DFT results

According to HSE06@PBE, ordered MgS0.5Se0.5 (11-20) [R-3m] (7.5 Å thin film) has a calculated E_gap of 2.48 eV.